First-principles data

Task: estimate the r²SCAN result for Ni2Si [Pnma, no. 62] (remark: not checked against measurements).
Answer: bulk ballistic G/A along [010] (T = 300 K) 0.651 ×10¹⁵ S/m²

Task: estimate the RPBE on rescaled r2SCAN geometries result for Ir [Fm-3m, no. 225] (remark: not checked against measurements).
Answer: bulk ballistic G/A along [1-21] (T = 300 K) 1.98 ×10¹⁵ S/m²

Q: What does PBEsol on rescaled r2SCAN geometries give for Ru [P63/mmc] (remark: not checked against measurements)?
A: The bulk ballistic G/A along [10-10] (T = 300 K) is 1.42 ×10¹⁵ S/m².

Q: What does RPBE on rescaled r2SCAN geometries give for TiSi2 [Cmcm, no. 63] (remark: not checked against measurements)?
A: The bulk ballistic G/A along [001] (T = 300 K) is 0.366 ×10¹⁵ S/m².

Task: estimate the PBEsol + non-self-consistent spin-orbit coupling on rescaled r2SCAN geometries result for Ru2Si [Pnma] (remark: not checked against measurements).
Answer: bulk ballistic G/A along [100] (T = 300 K) 0.491 ×10¹⁵ S/m²

Task: estimate the PBEsol + non-self-consistent spin-orbit coupling on rescaled r2SCAN geometries result for Mo3Si [Pm-3n, no. 223] (remark: not checked against measurements).
Answer: bulk ballistic G/A along [10-1] (T = 300 K) 0.763 ×10¹⁵ S/m²

Q: What does PBEsol on rescaled r2SCAN geometries give for RhSi [Pnma] (remark: not checked against measurements)?
A: The bulk ballistic G/A along [010] (T = 300 K) is 0.382 ×10¹⁵ S/m².

Task: estimate the PBEsol on rescaled r2SCAN geometries result for RuSi [Pm-3m] (remark: not checked against measurements).
Answer: bulk ballistic G/A along [1-10] (T = 300 K) 0.451 ×10¹⁵ S/m²

Q: What does r2SCAN on rescaled PBEsol geometries give for CoAl [Pm-3m, no. 221] (remark: not checked against measurements)?
A: The bulk ballistic G/A along [011] (T = 300 K) is 0.379 ×10¹⁵ S/m².

Q: What does PBEsol + non-self-consistent spin-orbit coupling on rescaled r2SCAN geometries give for RuAl [Pm-3m, no. 221] (remark: not checked against measurements)?
A: The bulk ballistic G/A along [1-10] (T = 300 K) is 1.34 ×10¹⁵ S/m².

Q: What does PBEsol on rescaled r2SCAN geometries give for W [Im-3m, no. 229] (remark: not checked against measurements)?
A: The bulk ballistic G/A along [110] (T = 300 K) is 0.907 ×10¹⁵ S/m².

Task: estimate the r²SCAN result for NbAs [I41md] (remark: not checked against measurements).
Answer: bulk ballistic G/A along [11-1] (T = 300 K) 0.0297 ×10¹⁵ S/m²

Task: estimate the GGA-PBEsol result for Co [Fm-3m, no. 225] (remark: not checked against measurements).
Answer: bulk ballistic G/A along [110] (T = 300 K) 1.66 ×10¹⁵ S/m²

Q: What does PBEsol on rescaled r2SCAN geometries give for WSi2 [I4/mmm] (remark: not checked against measurements)?
A: The bulk ballistic G/A along [100] (T = 300 K) is 0.136 ×10¹⁵ S/m².